vacant Ga site holding 3 added H near the interface between amorphous Al2O3 and the amorphous InGaZnO4 beneath it, distance from interface 1 into the amorphous InGaZnO4: 2.2 Å by r2SCAN meta-GGA (remark: one site in one model; shallow levels aren't counted; the passivant doesn't stay bonded at the defect; the defect moves or rebonds away from this site; includes a wider rearrangement of the stack; its depth differs with its charge) -> stable charge with the Fermi level at the VBM of amorphous InGaZnO4 2 e, stable charge with the Fermi level at the CBM of amorphous InGaZnO4 0.00 e
N on O's site near the interface of amorphous SiO2 on amorphous InGaZnO4, 1.1 Å into the amorphous InGaZnO4 from interface 2 by HISS (remark: one site in one model; shallow levels aren't counted; the defect moves or rebonds away from this site; includes a wider rearrangement of the stack; a more oxidized form may be more stable; a charge that is stable in HSE06 wasn't tried in r2SCAN) -> stable charge with the Fermi level at the VBM of amorphous InGaZnO4 5 e, stable charge with the Fermi level at the CBM of amorphous InGaZnO4 -1 e
near-interface Al_Ga in an a-HfO2/a-InGaZnO4 stack, distance from interface 1 into the amorphous InGaZnO4: 2.9 Å by HISS (remark: one site in one model; shallow levels aren't counted) -> stable charge with the Fermi level at the VBM of amorphous InGaZnO4 2 e, stable charge with the Fermi level at the CBM of amorphous InGaZnO4 0.00 e